First-principles data

Formula & Case & Method & Remark & Result \\
\hline
beryllium at the Σ5 (310)[001] symmetric tilt grain boundary in bcc molybdenum & most stable interstitial site, one solute atom per 0.78 nm² & r2SCAN meta-GGA & this method missed its lab check & segregation energy from substitutional solution in bulk molybdenum (negative when the solute is bound) -1.16 eV \\
amorphous In-Ga-Zn oxide (In:Ga:Zn = 2:3:1) & O atom (bonded to 1 In and 2 Ga; 2.78 Å from the defect) at interstitial H (charge +1; as a hydroxyl; nearest metals Ga at 2.4 Å, Ga at 2.5 Å, Ga at 2.6 Å, In at 2.8 Å and Zn at 2.8 Å) & r2SCAN meta-GGA & such values missed their lab check; a learned potential made the glass & C_Q(¹⁷O) 4.65 MHz; ηQ 0.57 \\